Computed values

Compound	Symmetry	Case	Theory	Remark	Result
monoclinic HfO2	P21/c	(Sc_Hf + C_O) complex, charge +1, spin 1, on the O site with 3 Hf at a mean 2.08 Å, about C1 symmetry, nucleus: O with 3 Hf at 2.05 to 2.12 Å, 2.74 Å from the atom with the most spin	DD-PBE0 on HSE06 geometries	the ground state is unsure; the sign means little, as η is near 1	quadrupole coupling eQVzz/h of ¹⁷O 0.67 MHz
monoclinic ZrO2	P21/c	Ru_Zr defect, charge -1, spin 1/2, about C1 symmetry, nucleus: O with 3 Zr at 2.09 to 2.15 Å, 2.72 Å from the atom with the most spin	r2SCAN on HSE06 geometries	-	quadrupole coupling eQVzz/h of ¹⁷O 1.28 MHz; net spin on the atom (in its Voronoi cell) 0.042 electrons
beta-Ga2O3	C2/m	interstitial C, charge +1, spin 1/2, about C1 symmetry, nucleus: O with 1 C at 1.34 Å and 2 Ga at 1.93 to 2.05 Å, 1.34 Å from the atom with the most spin	DD-PBE0 on HSE06 geometries	this charge is never the stable one; the sign means little, as η is near 1	quadrupole coupling eQVzz/h of ¹⁷O 7.34 MHz
hexagonal La2O3	-	(v_O + Zr_La) complex, charge +2, spin 1/2, on the O site with 4 La at a mean 2.39 Å, about C3v symmetry, nucleus: O with 6 La at 2.59 to 2.82 Å, 2.59 Å from the atom with the most spin, mean of 3 alike	r2SCAN on HSE06 geometries	-	quadrupole coupling eQVzz/h of ¹⁷O 0.49 MHz; net spin on the atom (in its Voronoi cell) 0.007 electrons
MgO	-	(Na_Mg + N_O) complex, charge +3, spin 1/2, about C1 symmetry, nucleus: O with 1 N at 1.36 Å, 3 Mg at 2.12 to 2.34 Å and 1 Na at 2.21 Å, 1.36 Å from the atom with the most spin	r2SCAN on HSE06 geometries	-	quadrupole coupling eQVzz/h of ¹⁷O -13.1 MHz; net spin on the atom (in its Voronoi cell) 0.162 electrons
ordered Hf0.5Zr0.5O2	Pc	(v_O + Y_Zr) complex, polar orthorhombic phase, Hf and Zr in alternate (001) planes, charge +2, spin 1/2, on the O site with 1 Hf and 2 Zr at a mean 2.11 Å, about C1 symmetry, nucleus: O with 2 Hf at 2.03 to 2.19 Å and 1 Zr at 2.15 Å, 4.97 Å from the atom with the most spin	r2SCAN on HSE06 geometries	-	quadrupole coupling eQVzz/h of ¹⁷O 1.48 MHz; net spin on the atom (in its Voronoi cell) 0.033 electrons
rutile GeO2	P42/mnm	Os_Ge defect, charge 0, spin 1, about D2h symmetry, nucleus: O with 3 Ge at 1.88 to 1.91 Å, 3.93 Å from the atom with the most spin, mean of 8 alike	r2SCAN on HSE06 geometries	-	quadrupole coupling eQVzz/h of ¹⁷O 7.82 MHz; net spin on the atom (in its Voronoi cell) 0.003 electrons
α-Al2O3	-	Rh_Al defect, charge +2, spin 1, about C1 symmetry, nucleus: O with 3 Al at 1.88 to 2.03 Å and 1 Rh at 1.94 Å, 1.94 Å from the atom with the most spin	HSE06	the sign means little, as η is near 1	quadrupole coupling eQVzz/h of ¹⁷O -5.57 MHz; field-gradient asymmetry η 0.92
bixbyite In2O3	Ia-3	(v_In + W_In) complex, charge +1, spin 1/2, on the In site with 6 O at a mean 2.18 Å and the In site with 6 O at a mean 2.19 Å, about C1 symmetry, nucleus: O with 4 In at 2.16 to 2.22 Å, 2.66 Å from the atom with the most spin	r2SCAN on HSE06 geometries	this charge is never the stable one; the sign means little, as η is near 1	quadrupole coupling eQVzz/h of ¹⁷O -1.53 MHz
ZrSiO4	I41/amd	vacancy of O, charge +1, spin 1/2, about Cs symmetry, nucleus: O with 1 Si at 1.66 Å and 2 Zr at 2.16 to 2.27 Å, 3.92 Å from the atom with the most spin	HSE06	this charge is never the stable one; the sign means little, as η is near 1	quadrupole coupling eQVzz/h of ¹⁷O 3.59 MHz; field-gradient asymmetry η 0.91
rutile TiO2	-	Os_Ti defect, charge 0, spin 1, about D2h symmetry, nucleus: O with 3 Ti at 1.94 to 1.98 Å, 4.59 Å from the atom with the most spin, mean of 8 alike	r2SCAN on HSE06 geometries	-	quadrupole coupling eQVzz/h of ¹⁷O 1.38 MHz; net spin on the atom (in its Voronoi cell) 0.003 electrons